DFT results

## In6Ga2Sb5PAs2 [Cm]
vdW-DF results
remark: doubtful: it includes the strain energy of another functional's geometry
ΔH_mix relative to GaIn3P3As (Pm) and GaIn3Sb3As (Pm): 15.66 meV atom⁻¹